compound & system & theory & remark & result \\
\hline
gaseous SiF3(OSiMe3)⁻ & doublet, anion of: trifluoro(trimethylsiloxy)silane & ωB97X-D3(BJ) & the ion is at best metastable & largest F-Si-O angle (at the central atom) 105 degrees \\
gaseous SiF3(OtBu)⁺ & doublet, cation of: (tert-butoxy)trifluorosilane & ωB97X-D3(BJ) & - & maximum F–Si–O valence angle 108 ° \\